DFT results

According to HSE06, intact In–O bond near the amorphous Al2O3/amorphous In3GaZn2O8 interface (3.3 Å into the amorphous In3GaZn2O8 from interface 2, total charge 0, reaction: In-O + H2 → In-H + H-O) (remark: one path at one site in one model; the bonds that change differ from those named; an end point may not be fully relaxed; the path dips below its end; not checked against measurements) has a relative energy of the final state (zero: separated neutral site and H2 gas molecule) of 0.59 eV.